When trigonal HgAlTeBr (P3m1, #156) is calculated with r2SCAN+rVV10 shifted to the HSE06 gap, the onset of direct absorption at 1 per μm is 2.90 eV, the calculated onset above band gap is 0.21 eV, the onset of direct absorption at 10 per μm is 3.20 eV, the direct absorption at 589 nm is 0.00 per μm and the efficiency of an ideal solar cell 0.5 μm thick by direct absorption is 5.2 %.